[LC-ωPBE-D3(BJ)/SMD//B3LYP-D4] aqueous-phase oxidation of SiH2(GeH3)-GeH3 (a cluster representing SiGe) at the Si-Ge bond by the HO2⁻ ion, no further explicit waters, etchant at 1 mol/L, multistep oxidation (remark: this method missed its lab check; no saddle was found, so a constrained structure stands in for it; with so few waters the separated reactants lie too high, so the etchant seems too reactive): Gibbs energy of the first transition state relative to the separated reactants (Si-O forms, 25 °C) = 31.9 kJ/mol
[RPBE//r²SCAN+rVV10] OH-terminated α-cristobalite SiO2(101) with 4.9 OH nm⁻² as single silanols, reaction O-La(iPrCp)2* + H2O + H2O → O-La(iPrCp)(OH)* + iPrCpH + H2O (co-reactant's ligand exchange; following O-H* + La(iPrCp)3 → O-La(iPrCp)2* + iPrCpH; the grafted La is bonded to two O and two OH of the surface), 1.63 nm² cell (remark: not checked against measurements): co-adsorption energy of both molecules before reaction (negative if bound) = -0.75 eV, reaction energy (from the separated reactants to the separated products) = -0.51 eV, reaction energy (from the separated reactants to the separated products, at the best site found) = -0.53 eV, reaction energy (from the separated reactants to the adsorbed products, before desorption) = -0.49 eV, desorption energy of both gaseous products = -0.02 eV
[LAK on r²SCAN geometries] amorphous In-Ga oxide (In:Ga = 2:1), Ga atom (bonded to 4 O; 3.46 Å from the defect) at an O vacancy holding two H (charge +2; as one H on metal and a hydroxyl; the missing O was bonded to 1 In and 2 Ga; nearest metals Ga at 2.0 Å, Ga at 2.1 Å, In at 2.4 Å, In at 3.0 Å and Ga at 3.7 Å) (remark: such values missed their lab check; a learned potential made the glass): quadrupole coupling C_Q of ⁷¹Ga = -17.8 MHz
[r2SCAN meta-GGA] germanium-doped InAlP2 (P-4m2) containing 3.4×10²⁰ cm⁻³ of substitutional Ge_Al (3.12% of that sublattice), ordered alloy, periodic array of neutral dopants, at the undoped r2SCAN lattice, no spin-orbit coupling (remark: not checked against measurements): computed change in the band gap on doping (between the host-like band edges) = -0.003 eV
[RPBE//rev-vdW-DF2] CH3CH2OH(a) → CH3CHOH(a) + H(a) on Ru(0001) precovered with 1.3 1,5-COD/nm², 1.59 nm² cell, cod: 1,5-cyclooctadiene (remark: the reactant is unbound in this method, so this means little): activation barrier from the adsorbed reactant = 0.94 eV
[r2SCAN meta-GGA] a-InGaZnO (In:Ga:Zn = 1:4:1), O atom (bonded to 2 Ga and 2 Zn at 1.89 to 2.10 Å), defect-free, quenched sample 7 (remark: such values missed their lab check; a learned potential made the glass): quadrupole coupling C_Q of ¹⁷O = 3.08 MHz, field-gradient asymmetry η = 0.85
[CCSD(T)//ωB97X-D3(BJ)] the gas-phase ion-pair formation e⁻ + InPhCl2 → InCl2⁻ + Ph⁺ + e⁻ (remark: not checked against measurements): thermochemical threshold energy at 0 K = 8.06 eV
[r²SCAN on r²SCAN+rVV10 geometries] M-phase (P21/c) HfO2 (001) film with 6 layers of metal ions and vacuum on both sides, 2×1 cell, bare, doped with 2 Lu for Hf and 1 O vacancy per 53 Å² cell, dopants in the second cation layer (remark: not checked against measurements; includes a move of the O vacancy to the surface): solution energy (taking up bixbyite Lu2O3 and giving off monoclinic HfO2) = 0.340 eV per Lu, change on doping in the vacuum-level step (face near the dopants minus far face) = -1.08 eV